DFT results

Within DFT-r2SCAN, Ba2Ag(PO4)2 (C2/m) is found to have a net magnetic moment of 0.00 μB/atom. Within r2SCAN+rVV10, In2 Se16 Sn2 Sr6 Zn3 (I2_13) is found to have a density of 5.05 g/cm³, an energy above competing phases of 36 meV/atom and a cohesive energy of 3.83 eV/atom. Ni3 Si1 Zr2 (P6_3/mmc) was studied in DFT-r2SCAN, where its density equals 7.65 g/cm³, its energy above competing phases equals 52 meV/atom, its cohesive energy equals 5.64 eV/atom and its states at Fermi level equals 0.77 per eV per atom. In3 K1 Zr4 (P-4m2) was studied in r2SCAN+rVV10, where its theoretical band gap equals 0.00 eV. Tb2Ge2O7 (P1) was studied in r2SCAN+rVV10, where its density equals 6.89 g/cm³ and its energy above competing phases equals 42 meV/atom. Li7 P1 Zn2 (R3m) was studied in DFT-PBEsol, where its formation energy equals -0.32 eV/atom. Al2 Se1 Te2 (Cc) was studied in r2SCAN+rVV10, where its density equals 4.40 g/cm³, its energy above competing phases equals 27 meV/atom and its cohesive energy equals 3.69 eV/atom. Within DFT-r2SCAN, a (210) slab of alpha-Rh2As is found to have a surface energy of 1.77 J/m2.